First-principles data

1. amorphous oxide with a metal composition of In:Ga:Zn = 2:2:1, In atom (bonded to 6 O at 2.17 to 2.22 Å), defect-free, quenched sample 7: r²SCAN with semicore states (remark: such values missed their lab check, which had only other elements; a learned potential made the glass) quadrupole coupling C_Q of ¹¹⁵In 67 MHz
2. gas-phase reaction Al(CH3)3 + cyclo[NHSiH2NHSiH2] → Al(cyclo[NSiH2NHSiH2])(CH3)2 + CH4, second reactant: a molecular model of a silazane ring of two Si; surface modeled: silicon nitride: ωB97X-D3(BJ) (remark: a structure keeps a stray imaginary mode) H-N distance (reacting bond in the second reactant) 1.00 Å, H-N Mayer bond order (reacting bond in the second reactant) 0.96
3. homogeneous gas-phase protolytic reaction between SiF4 and HCl producing SiClF3 and HF: ωB97M-V//ωB97X-D3(BJ) reaction enthalpy at 298 K 55.0 kJ/mol, Gibbs energy of reaction at 100 °C and 1 bar 51.1 kJ/mol, Gibbs energy of reaction at 200 °C and 1 bar 50.0 kJ/mol, Gibbs energy of reaction at 300 °C and 1 bar 48.8 kJ/mol, Gibbs energy of reaction at 400 °C and 1 bar 47.5 kJ/mol
4. gas-phase reaction Rh(hfac)(CO)2 → Rh(hfac)(CO) + CO, hfac: hexafluoroacetylacetonato: ωB97M(2)//PBE0-D3(BJ) (remark: not checked against measurements) bond dissociation enthalpy at 298 K 225.4 kJ/mol
5. aqueous cleavage of the Si-C bond of Si(OH)3-CH2SiH3 (a cluster model of SiC or SiCO) by OH⁻ with N(CH3)4⁺, 3 further explicit waters, etchant at 1 mol/L, its parts already together, associative path: LC-ωPBE-D3(BJ)/SMD//B3LYP-D4 (remark: this method missed its lab check) Gibbs energy of the reactant complex relative to the separated reactants (25 °C) -10.7 kJ/mol, Gibbs energy of the first transition state relative to the separated reactants (Si-O forms, 25 °C) 53.4 kJ/mol, Gibbs energy of the intermediate relative to the separated reactants (adduct, 25 °C) 24.9 kJ/mol, Gibbs energy of the second transition state relative to the separated reactants (Si-C breaks and H transfer, 25 °C) 105.8 kJ/mol, Gibbs energy of the product complex relative to the separated reactants (25 °C) -89.7 kJ/mol
6. Al(C2H5)3F(ads) → Al(C2H5)2F(ads) + C2H5(ads) on Al3Ta(110) with Al termination: rev-vdW-DF2 Al-C distance in the transition state (breaking bond) 3.79 Å, magnitude of the transition state's imaginary frequency (rigid slab) 38 cm-1, net Bader charge on the adsorbate in the transition state -0.90 e, zero-point correction to the forward barrier 0.01 eV
7. gas-phase dissociative electron attachment e⁻ + SiMe3(OMe) → SiMe2(OMe)⁻ + CH3: B2GP-PLYP-D3(BJ)//ωB97X-D3(BJ) (remark: not checked against measurements) thermochemical threshold energy at 0 K 3.03 eV
8. polar orthorhombic (Pca21) Hf0.5Zr0.5O2, (001) film at +1% biaxial strain, one quasi-random Hf16Zr16O64 cell: DFT-PBEsol (remark: not checked against measurements) lattice constant a 5.295 Å, lattice constant b 5.085 Å, lattice constant c 5.024 Å
9. β-Si3N4 (P63/m), vacancy of N, charge +2, spin 1/2, on the N site with 3 Si at a mean 1.73 Å, about Cs symmetry, nucleus: Si with 3 N at 1.68 Å, 3.49 Å from the atom with the most spin: PBEsol on HSE06 geometries (remark: this charge is never the stable one) net spin on the atom (in its Voronoi cell) 0.193 electrons
10. InGaZnO4 (amorphous, low density, 5.53 g/cm³), O atom (neighbours Ga at 1.89 Å (which has 4 O), Ga at 1.91 Å (3 O), In at 2.12 Å (5 O); 3.04 Å from the defect) at an O vacancy (charge +1; the missing O was bonded to 1 Ga and 2 Zn; nearest metals Ga at 1.6 Å, Zn at 1.9 Å, Ga at 3.0 Å, Zn at 3.2 Å and Ga at 3.7 Å): DFT-r2SCAN (remark: not checked against measurements; a learned potential made the glass; this form is never the stable one in HSE06) isotropic ¹⁷O hyperfine coupling -40.7 MHz, principal ¹⁷O hyperfine value (smallest in size) -30.7 MHz, principal ¹⁷O hyperfine value (middle in size) -31.1 MHz, principal ¹⁷O hyperfine value (largest in size) -60.4 MHz
11. hydroxylated monoclinic HfO2(-111), with 2.3 terminal OH and 2.3 bridging OH per nm², surface O atom (bonded to Hf, and to Hf of the adsorbate; 0.1 Å above the adsorbate-free surface's top heavy atom) beside the adsorbed product of the step O-H* + O-HfCl3* → (O)2HfCl2* + HCl (earlier: HfCl4 binds at O-H and loses Cl as HCl), coverage 0.76 per nm²: PBEsol ΔSCF on r²SCAN+rVV10 geometries (remark: its lab check passed, but had no case like this; the product may have lower forms) core-level O 1s binding energy (from the vacuum level of the adsorbate-free surface, calibrated to one measured line) 535.20 eV, core-level O 1s binding-energy shift (relative to the substrate's own line) -0.14 eV
12. amorphous gallium zinc oxide with an atomic Ga:Zn ratio of 1:1, O atom (bonded to 1 Ga and 3 Zn; 2.77 Å from the defect) at interstitial H (charge -1; as a hydroxyl; nearest metals Ga at 2.4 Å, Zn at 2.4 Å, Zn at 2.7 Å, Zn at 3.1 Å and Zn at 3.2 Å): DFT-r2SCAN (remark: such values missed their lab check; a learned potential made the glass; metals trap two of the electrons, and in HSE06 such forms are almost never as stable as charge +1; includes a lasting rearrangement of the glass) quadrupole coupling C_Q of ¹⁷O 4.36 MHz, field-gradient asymmetry η 0.84
13. reaction Al(CH3)2* → Al(CH3)* + CH3* on Al/Ni-terminated NiAl(110) precovered with 6.4 CH per nm², 0.94 nm² cell: optB88-vdW//rev-vdW-DF2 (remark: the same calculation in rev-vdW-DF2 missed its lab check on clean surfaces' barriers; the layer rearranges into a lower form than its reference; the layer has a lower arrangement that the search missed) reverse activation barrier from the separately adsorbed products 0.11 eV
14. Mn substituting for Zr in free-standing monolayer 1T-ZrSe2: DFT-HSE06 (remark: such sites, shapes and spins missed their lab check) net spin moment (charge -2) 5 μB, distance from the Mn atom to its nearest neighbour, Se (charge -2) 2.75 Å, Bader charge of the Mn atom (charge -2) 1.19 e
15. alpha-quartz SiO2, Ge_Si-H_i, charge 0, spin 1/2, about C1 symmetry, nucleus: O with 1 Si at 1.62 Å and 1 Ge at 1.80 Å, 1.8 Å from the atom with the most spin: DFT-HSE06 (remark: this charge is never the stable one) principal ¹⁷O hyperfine value (smallest in size) -38.2 MHz, principal ¹⁷O hyperfine value (middle in size) -38.9 MHz, principal ¹⁷O hyperfine value (largest in size) -96.0 MHz, core-polarization part of the isotropic ¹⁷O hyperfine coupling 14.8 MHz
16. SiH2(OH)-SiH2PH2(aq), before any attack on the bond shown by the dash: ωB97M-V/SMD//B3LYP-D4 Si-Si Wiberg bond order (bond to the leaving group) 0.95, intrinsic atomic orbital charge on the central Si 0.87 e, intrinsic atomic orbital charge on the leaving Si 0.33 e, HOMO energy -9.027 eV, LUMO energy (may be a diffuse state) 0.792 eV
17. gaseous ZnCl2(NCMe), name: (acetonitrile)dichlorozinc: r²SCAN-D4//ωB97X-D3(BJ) (remark: not checked against measurements) vertical ionization energy 9.71 eV, adiabatic ionization energy 9.32 eV, adiabatic electron affinity (the anion is in loosely held pieces) 1.07 eV, anion vertical detachment energy (the anion is in loosely held pieces) 3.00 eV
18. gaseous RuF5, name: ruthenium pentafluoride: B2GP-PLYP-D3(BJ)//ωB97X-D3(BJ) (remark: not checked against measurements) vertical ionization energy 12.34 eV, adiabatic ionization energy 11.98 eV, vertical electron affinity 3.94 eV
19. amorphous In-Ga oxide (In:Ga = 1:2), O atom (bonded to 2 In and 2 Ga; 3.38 Å from the defect) at an O vacancy (charge 0; the missing O was bonded to 1 In and 3 Ga; nearest metals In at 1.8 Å, Ga at 1.9 Å, Ga at 2.3 Å, Ga at 2.3 Å and Ga at 3.2 Å): DFT-r2SCAN (remark: not checked against measurements; a learned potential made the glass; with the core hole its sign may differ) initial-state O 1s binding-energy shift (relative to its element's mean in the defect-free film) 0.37 eV, initial-state O 1s binding-energy shift (relative to the same atom without the defect) 0.15 eV
20. single-layer HfSe2 capped with an oppositely oriented PtSe2 monolayer in the AbC AcB arrangement, sites lettered from the bottom, anions in capitals, strained to a common lattice: HSE06 on r²SCAN+rVV10 geometries (remark: not checked against measurements) computed band gap 1.1 eV
21. dual cation-doped m-Hf0.5Zr0.5O2 (P21/c) with Gd on 3.12% and Sc on 3.12% of cation sites and charge-compensating vacancies on 1.56% of O sites, stress-free, one quasi-random Hf15Zr15GdScO63 cell: DFT-PBEsol (remark: not checked against measurements) energy relative to the polar Pca21 phase -50.5 meV per formula unit
22. clean NiSi(010) (Pnma setting, b the shortest axis), surface Ni atom (bonded to H and 5 Si, and to Si of the adsorbate; 0.2 Å above the adsorbate-free surface's top heavy atom) beside reacted SiH4 (split into SiH3 (on Ni and Si) and H (on Si)), coverage 0.89 per nm²: RPBE ΔSCF on r²SCAN+rVV10 geometries (remark: its lab check passed, but had no case like this; the thin slab distorts; the surface is metastable, as it has a lower form; other products may be lower) core-level Ni 2p3/2 binding-energy shift (relative to the substrate's own line) -0.53 eV
23. an adlayer of atomic O on Si/Ti-terminated C54-TiSi2(131) (axes a < b < c), 1.11 nm² cell: optB88-vdW//rev-vdW-DF2 (remark: not checked against measurements; the surface itself rearranges; at best metastable in rev-vdW-DF2; may be far too high, as forms that rebuild the surface were set aside) mean formation energy per adsorbate (16.3 per nm², against O2(g)) -3.99 eV
24. EtNH2 adsorbed on bare W(110), coverage 0.88 per nm², intact: r²SCAN+rVV10 (remark: this method missed its lab check) adsorption energy (negative if bound) -1.59 eV
25. the gas-phase reaction Al(Me-amd)(CH3)2 → Al(CH3NC(CH3)NCH2)(CH3)2 + H, Me-amd: N,N'-dimethylacetamidinate: ωB97M-V//PBE0-D3(BJ) (remark: not checked against measurements) reaction enthalpy at 298 K 364.6 kJ/mol
26. interstitially incorporated O2 molecule in amorphous indium-gallium oxide (In:Ga molar ratio of 3:1), at a site beside a void where it rests at charge 0 as a triplet O2 molecule, with O bonded to no metal, and O bonded to In at 2.49 Å: DD-PBE0 (remark: a learned potential made the glass; not checked against measurements, and a related check on crystals missed; one site in one model) effective correlation energy U 0.36 eV
27. gas-phase DI channel e⁻ + NbOCl2 → 2e⁻ + NbOCl⁺ + Cl: CCSD(T)//ωB97X-D3(BJ) (remark: not checked against measurements; some of this molecule's thresholds have a large triples correction) thermochemical threshold energy at 0 K 12.74 eV
28. amorphous oxide with a metal composition of In:Ga:Zn = 3:1:2, O atom (bonded to 3 In and 1 Zn at 2.05 to 2.45 Å), defect-free, quenched sample 2: r²SCAN with semicore states (remark: such values missed their lab check; a learned potential made the glass) quadrupole coupling C_Q of ¹⁷O -2.50 MHz
29. SiHCl3(a) → SiCl3(a) + H(a) on CoSi2(110)-Co/Si: r²SCAN+rVV10//rev-vdW-DF2 (remark: the same calculation in rev-vdW-DF2 missed its lab check; it probably has a faster way to split; no saddle was found on the path; the top lies below the separated reactants or products) energy of the proposed path's top above the adsorbed reactant -0.08 eV, energy of the proposed path's top relative to the gas-phase reactant -0.56 eV
30. RuAl(110) (clean surface), surface Ru atom (bonded to H, 6 Al and 4 Ru, and to Cl of the adsorbate; 0.1 Å above the adsorbate-free surface's top heavy atom) beside reacted HCl (split into Cl (on Al and Ru) and H (on Ru)), coverage 1.00 per nm²: r²SCAN ΔSCF on r²SCAN+rVV10 geometries (remark: its lab check passed, but had no case like this; other products may be lower) core-level Ru 3d5/2 binding-energy shift (relative to the substrate's own line) 0.13 eV, initial-state part of the Ru 3d5/2 shift (relative to the substrate's own line) 0.24 eV, final-state (screening) part of the Ru 3d5/2 shift (relative to the substrate's own line) -0.11 eV
31. clean (100)-oriented TiN surface, reaction [C6H6N]* + Mo(NtBu)2(NMe2)2 → NMe2* + [C6H6N]Mo(NtBu)2(NMe2) (Mo(NtBu)2(NMe2)2 = bis(tert-butylimido)bis(dimethylamido)molybdenum) at a full inhibitor layer of aniline (bound by aniline → C6H6N* + ½ H2; 4.5 per nm²), 1.78 nm² cell, gas at 10 Pa: transition-state theory on optB88-vdW//r²SCAN+rVV10 (remark: not checked against measurements; from a constrained structure, not a true saddle; its electronic state is in doubt; the final products' energy is unknown; with estimated vibrations) log10 of the net rate per site in s⁻¹, ignoring competing reactions (150 °C) -68.7, log10 of the net rate per site in s⁻¹, ignoring competing reactions (250 °C) -57.0, log10 of the net rate per site in s⁻¹, ignoring competing reactions (350 °C) -49.0
32. rock-salt MgO with 4 Be for Mg in 16 formula units, lowest arrangement found, stress-free, space group Pmn21: r²SCAN+rVV10 (remark: not checked against measurements) effective coordination number of Mg 5.9, largest displacement of Mg from its ideal site 0.13 Å, largest displacement of O from its ideal site 0.24 Å